R-3m KPrTe2(10-14) on F-43m GaAs(110) by r2SCAN+rVV10 → separation work 0.342 J/m^2, minimum atom–atom distance between film and substrate 2.64 Å, interfacial dipole -0.715 eV
P4/nmm TaMoN(001) on Fm-3m Ir(100) by r2SCAN+rVV10 → separation work 3.17 J/m^2, minimum atom–atom distance between film and substrate 2.70 Å, work function difference (film minus the substrate) -3.04 eV
P4/nmm SrHBr(001) on Fd-3m Si(110), fit 2 by r2SCAN+rVV10 → separation work 0.199 J/m^2, minimum atom–atom distance between film and substrate 3.39 Å, interfacial dipole -0.162 eV
C2/m CoGe(100) on Fm-3m TiN(100), lattice match 2 by r2SCAN+rVV10 → separation work 1.76 J/m^2, minimum atom–atom distance between film and substrate 1.87 Å, work function difference (film minus the substrate) 1.90 eV
I-4 ZnIn2Te4(100) on Pn-3m Cu2O(110) by r2SCAN+rVV10 → separation work 0.593 J/m^2, minimum atom–atom distance between film and substrate 2.45 Å, interfacial dipole 0.945 eV
Pmc2_1 AlGaN2(010) [wurtzite (10-10)] on P-3m1 CaMg2N2(0001) by r2SCAN+rVV10 → separation work 1.63 J/m^2, minimum atom–atom distance between film and substrate 1.98 Å, interfacial dipole 1.88 eV
Pm-3m Ti3AlN(100) on Fm-3m BaS(100) by r2SCAN+rVV10 (remark: this method failed a lab check: work of separation) → separation work 0.815 J/m^2
Fm-3m Ir(111) on P6_3/mmc Zr2InN(0001) by r2SCAN+rVV10 → separation work 6.40 J/m^2, minimum atom–atom distance between film and substrate 2.55 Å, work function difference (film minus the substrate) 0.936 eV
Fm-3m Al(111) on P-62m Pd2Si(11-21) by r2SCAN+rVV10 → separation work 2.61 J/m^2, minimum atom–atom distance between film and substrate 2.49 Å, work function difference (film minus the substrate) -1.01 eV
Fd-3m Si(110) on Pnma CsPbBr3(010), fit 2 by r2SCAN+rVV10 → separation work 0.930 J/m^2, minimum atom–atom distance between film and substrate 2.31 Å, interfacial dipole -0.203 eV
P6_3/mcm Ta5N6(0001) on Fm-3m SrS(100) by r2SCAN+rVV10 (remark: this method failed a lab check: work of separation) → separation work 1.20 J/m^2
R-3m RbHoS2(0001) on P6_3mc CdS(0001)A, lattice match 2 by r2SCAN+rVV10 → separation work 0.222 J/m^2, minimum atom–atom distance between film and substrate 3.41 Å, interfacial dipole -2.26 eV
I4_1/amd Mo2N(001) on F-43m TmNiSb(100), lattice match 3 by r2SCAN+rVV10 (remark: this method failed a lab check: work of separation) → separation work 3.09 J/m^2
P6_3/mmc WB2(0001) on P6_3mc MgTe(10-10), lattice match 3 by r2SCAN+rVV10 (remark: this method failed a lab check: work of separation) → separation work 1.64 J/m^2
Fm-3m TaN(100) on Fd-3m Si(100) by r2SCAN+rVV10 (remark: this method failed a lab check: work of separation) → separation work 2.12 J/m^2
P6/mmm NbB2(10-11) on C2/c Cu6Sn5(001) by r2SCAN+rVV10 → separation work 2.17 J/m^2, minimum atom–atom distance between film and substrate 2.06 Å, work function difference (film minus the substrate) -0.0648 eV
Cmc2_1 Mg2PN3(100) on P4_2/mnm MgF2(101) by r2SCAN+rVV10 → separation work 1.68 J/m^2, minimum atom–atom distance between film and substrate 1.92 Å, interfacial dipole -1.82 eV
Cmc21 Ge2ON2(110) on F-43m SiGe(110) by r2SCAN+rVV10 → separation work 1.94 J/m^2, minimum atom–atom distance between film and substrate 1.75 Å, interfacial dipole 0.140 eV
P-6m2 NbN(10-10) on Imma MgB7(010) by r2SCAN+rVV10 (remark: this method failed a lab check: work of separation) → separation work 1.58 J/m^2
Pm-3m LaAlO3(100) on P6_3mc GaN(11-20) by r2SCAN+rVV10 → separation work 2.57 J/m^2, minimum atom–atom distance between film and substrate 1.87 Å, interfacial dipole -1.54 eV
Pnna BiTaO4(010) on P2_1 HfZrO4(10-2) [ferroelectric hafnia (210)] by r2SCAN+rVV10 → separation work 1.36 J/m^2, minimum atom–atom distance between film and substrate 2.05 Å, interfacial dipole -1.21 eV
I-4 ZnGa2Te4(100) on F-43m ZnTe(100) by r2SCAN+rVV10 → separation work 1.29 J/m^2, minimum atom–atom distance between film and substrate 2.58 Å, interfacial dipole -0.455 eV
Fm-3m TiN(100) on P42/mnm MoO2(001) by r2SCAN+rVV10 → separation work 1.89 J/m^2, minimum atom–atom distance between film and substrate 1.95 Å, work function difference (film minus the substrate) -1.47 eV
Bi2SeS2 bilayer by r2SCAN+rVV10 (remark: this method failed a lab check: work of separation) → interfacial work of separation 0.272 J/m^2
I4_1md NbAs(101) on Ibam SiSe2(010), lattice match 2 by r2SCAN+rVV10 (remark: this method failed a lab check: work of separation) → separation work 0.686 J/m^2
R32 Ni3Se2(01-12) on P4_2/nmc ZrO2(100), lattice match 2 by r2SCAN+rVV10 (remark: this method failed a lab check: work of separation) → separation work 0.326 J/m^2
P6/mmm LaGa2(0001) on P6_3/mmc Co(0001) by r2SCAN+rVV10 → separation work 3.42 J/m^2, minimum atom–atom distance between film and substrate 2.53 Å, work function difference (film minus the substrate) -0.746 eV
Fm-3m YSe(100) on Fm-3m TiN(100), lattice match 2 by r2SCAN+rVV10 → separation work 1.31 J/m^2, minimum atom–atom distance between film and substrate 2.41 Å, work function difference (film minus the substrate) -0.266 eV
Fm-3m Ba2MgWO6(110) on P21/m TiS3(10-1) by r2SCAN+rVV10 → separation work 0.524 J/m^2, minimum atom–atom distance between film and substrate 1.79 Å, interfacial dipole -0.679 eV
I4/mmm Mn2Au(110) on Fm-3m Pt(111) by r2SCAN+rVV10 → separation work 4.49 J/m^2, minimum atom–atom distance between film and substrate 2.64 Å, work function difference (film minus the substrate) -1.22 eV
Pnma FeB(001) on Fm-3m Al(100), lattice match 2 by r2SCAN+rVV10 → separation work 3.43 J/m^2, minimum atom–atom distance between film and substrate 2.18 Å, work function difference (film minus the substrate) 0.441 eV
Fm-3m HfO2(111) on P6_3mc GaN(0001)B, lattice match 3 by r2SCAN+rVV10 → separation work 3.15 J/m^2, minimum atom–atom distance between film and substrate 1.93 Å, interfacial dipole -0.798 eV